Ba8P5H (space group I-4); r²SCAN+rVV10; energy spacing of the two uppermost valence bands: 0.00 eV
zircon-type YbAsO4; r²SCAN; magnetization M: 0.0 μB per atom
Pd-Cu compound Pd5Cu (space group C2/m); r²SCAN; elastic stiffness C11: 271 GPa; elastic stiffness C12: 144 GPa; elastic stiffness C13: 126 GPa; elastic stiffness C22: 271 GPa; elastic stiffness C23: 125 GPa; elastic stiffness C33: 290 GPa
AlHBr4 (space group C2/c); r²SCAN+rVV10; in-plane conduction-band effective mass: 1.2 m_e; density of states effective mass for electrons: 2.9 m_e; conduction-band effective DOS at 300 K: 1.2e+20 cm⁻³; spacing of the two lowest CBs: 0.12 eV; mh*: 2.1 m_e; in-plane hole effective mass: 1.4 m_e